First-principles data

- ordered Hf$_{1.75}$Ti$_{0.25}$N [Imm2]: GGA-PBEsol (remark: doubtful: the cell and its end members may not have kept one structure) enthalpy of mixing ΔH$_{mix}$ from the P42/mnm end members Ti$_{2}$N and Hf$_{2}$N 16.85 meV/atom